r2SCAN meta-GGA predicts that an In atom (neighbours O at 2.08, 2.12, 2.18, 2.20, 2.23 and 2.37 Å; nearest metal Zn at 3.15 Å; 2.9 Å from the defect) at interstitial H (charge +1; as a hydroxyl; nearest metals In at 2.4 Å, In at 2.8 Å, In at 2.8 Å, In at 2.9 Å and Ga at 3.0 Å) in a-InGaZnO (In:Ga:Zn = 4:1:1) (remark: such values missed their lab check, which had only other elements; a learned potential made the glass) has a nuclear quadrupole interaction constant C_Q(¹¹⁵In) of -221 MHz and a quadrupole asymmetry parameter η of 0.78.

r2SCAN meta-GGA predicts that a single H trapped at an O vacancy in amorphous Ga–Zn–O with an Ga:Zn cation ratio of 2:1 (charge +1, with H bonded to Ga at 1.59 Å, Zn at 1.92 Å, and 2.54 Å from the nearest O) (remark: a learned potential made the glass; this method's wavenumbers just missed their lab check) has a highest hydrogen mode frequency, harmonic of 1802 cm⁻¹ and a net Bader charge of H of -0.44 e.

LAK on r2SCAN geometries predicts that a Zn atom (bonded to 4 O; 2.36 Å from the defect) at interstitial H (charge +1; as a hydroxyl; nearest metals Ga at 2.4 Å, Zn at 2.4 Å, In at 3.1 Å, Ga at 3.3 Å and Ga at 3.3 Å) in low-density a-InGaZnO₄ model with ρ = 5.24 g·cm⁻³ (remark: such values missed their lab check; a learned potential made the glass) has a zinc-67 quadrupolar coupling C_Q of 34.3 MHz.

PBE0-D3(BJ)/SMD//B3LYP-D4 gives HF₂⁻-mediated Sc–O bond scission in the Sc₂O₃ model cluster Sc(OH)₂(H₂O)-OSc(OH)₂(H₂O) in water (3 further explicit waters, etchant at 1 mol/L, a path on which the metal first binds the new group) (remark: this method missed its lab check; includes the metal's uptake of water; the metal may hold too few waters; forms with a further bridge, which can be much lower, were left out) a Gibbs free energy of the reactant complex relative to the separated reactants at 25 °C of -41.8 kJ/mol, a G(TS1) − G(separated reactants) for Sc–F formation at 25 °C of -8.5 kJ/mol, a ΔG for forming the first intermediate, with the bond unbroken and a new non-water ligand on the metal, from the separate reactants at 25 °C of -89.8 kJ/mol, a Gibbs energy at 25 °C of the second transition state, where the scandium–fluorine bond forms, referenced to infinitely separated reactants of -58.8 kJ/mol, a Gibbs energy of the 2nd intermediate with respect to the infinitely separated reactants at 25 °C (bond retained, new group other than water coordinated to the metal) of -115.8 kJ/mol and a ΔG(separated reactants → TS3) at 25 °C with 2 H transfers in TS3 of -82.7 kJ/mol.

r2SCAN+rVV10 gives the band of the Ge-B stretch of BH2 bonded to two Ge (mixed with the skeletal bend at GeH bonded to B, Ge and two Si; the higher in wavenumber of 2 such; one mode per cell) at the reacting site after the step BH3(g) → BH2* + H* (at the two atoms of one dimer (bare Ge and bare Ge)) on pristine Si(001)(2×1) (2.4 nm² cell) (remark: the product may have lower forms) a harmonic vibrational wavenumber ν̃ of 595 cm⁻¹ and a harmonic frequency with H replaced by D of 517 cm⁻¹.

ωB97X-D3(BJ) predicts that gaseous SeH(NH2)⁻ (doublet, in loosely held pieces, anion of: amidohydridoselenium) has a net Hirshfeld charge on the Se atom of -0.81 e and a Hirshfeld spin population ρ_spin(Se) of 0.00.

HSE06 on r2SCAN+rVV10 geometries predicts that a van der Waals heterostructure of monolayer WSe₂ on polar monolayer Ga₂Se₃ (α-In₂Se₃ structure) (2×2 on √3×√3 cells, rotated by 30°, the polar layer strained to fit, the polar layer's dipole away from WSe2, which lies on its sixfold side) (remark: not checked against measurements) has a calculated electronic band gap of 0.7 eV.

HSE06 hybrid DFT predicts that H interstitial in amorphous Ga-Zn-O (Ga:Zn = 1:2) (Fermi level at the conduction band minimum, against ½H2) (remark: a learned potential made the glass; the activation energy is too high, to judge by measurements) has a standard deviation over samples of the lowest formation energy plus long-range migration barrier, charge +1 of 0.14 eV.

ωB97M-V//ωB97X-D3(BJ) gives electron-impact cracking of WF(NH₂) gas to WF⁺ + NH₂ + 2e⁻ (remark: not checked against measurements; a ground state's spin is unsure) a 0 K thermochemical threshold energy of 12.61 eV.

ωB97X-D3(BJ) predicts that the first-order saddle point on the gas-phase potential energy surface for MoO₂Br₂ + SiH₃OH → MoO₂(OSiH₃)Br + HBr (singlet path; second reactant: a molecular model of a lone silanol, in its smallest model; surface modeled: silica) has a breaking Mo–Br bond length of 2.91 Å, a bond order (Mayer) of the Mo–Br bond undergoing cleavage of 0.45, a breaking H–O bond length of 1.32 Å, a bond order (Mayer) of the H–O bond undergoing cleavage of 0.28, a Mo-O distance (forming bond) of 1.98 Å and a Mayer bond index for the forming Mo-O bond of 0.60.

ωB97M(2)//PBE0-D3(BJ) predicts that the gas-phase reaction GaMe2(vinyl) → GaHMe2 + C2H2 (remark: not checked against measurements) has an enthalpy change of the reaction at 298 K of 168.9 kJ/mol.

PBEsol (partly with r2SCAN force constants) + T-matrix gives Cd replacing Al (CdAl) in corundum (aluminum(III) oxide) (charge -1) (remark: not checked against measurements; the defect's scattering is probably a little low; a weak resonance can come from the cell's size) a phonon-scattering resonance frequency f_res of 3.2 THz.